Calculated properties

Compound  Symmetry  Method  Result
ZrGe2SiO8  C2  DFT (PBEsol)  D_calc 3.211 g/cm^3; average nearest-neighbor distance 1.714 angstrom; unit-cell edge length a 7.405 angstrom; cell parameter along the b axis 7.348 angstrom; unit-cell edge length c 7.463 angstrom; interaxial angle β in the conventional cell 90.51 °
BeMnSbCl  Cm  rev-vdW-DF2  D_calc 4.451 g/cm^3; average nearest-neighbor distance 2.295 angstrom; unit-cell edge length a 13.72 angstrom; cell parameter along the b axis 3.859 angstrom; unit-cell edge length c 7.376 angstrom; interaxial angle β in the conventional cell 122.3 °
VMoS2Se2  P3m1  PBE+D3(BJ)  D_calc 5.643 g/cm^3; average nearest-neighbor distance 2.413 angstrom; unit-cell edge length a 3.213 angstrom; unit-cell edge length c 12.14 angstrom; ⟨d_NN⟩ (V site, 6-fold coordination) 2.410 angstrom
FeCo2Pd  P-6m2  DFT (PBEsol)  D_calc 9.835 g/cm^3; average nearest-neighbor distance 2.487 angstrom; unit-cell edge length a 2.578 angstrom; unit-cell edge length c 8.220 angstrom; ⟨d_NN⟩ (Pd site, 12-fold coordination) 2.599 angstrom